compound  symmetry  method  average Ga nearest-neighbor distance [angstrom]  average Ge nearest-neighbor distance [angstrom]
Ga3Y5Ge  Cm, No. 8  DFT (r2SCAN)  2.592  2.596